First-principles data

With r2SCAN on HSE06 geometries, we obtain for a B–S defect pair (B_{Al}–S_{N}) in wurtzite AlN (charge 0, spin 1/2, about Cs symmetry, nucleus: N with 1 B at 1.60 Å and 3 Al at 1.90 to 1.93 Å, 1.6 Å from the atom with the most spin, mean of 2 alike) (remark: this charge is never the stable one; in a test radical the isotropic part was over 25% off the all-electron value) a ¹⁴N isotropic hyperfine coupling constant of 18.5 MHz and a ¹⁴N dipolar HFCC A_dip (A∥ = A_iso + 2A_dip) of 1.69 MHz.